First-principles data

BrCe2LaO4 [P2/m, #10]; r2SCAN+U; E_hull: 48 meV/atom; crystal density: 5.96 g/cc
Nb3Ta2W2 [C2/m, #12]; r2SCAN meta-GGA; absorption cross section per unit volume of a small sphere in water from 400 to 700 nm: 12 μm²/μm³; absorption cross section per unit volume of a small sphere in water from 700 to 1350 nm: 4.9 μm²/μm³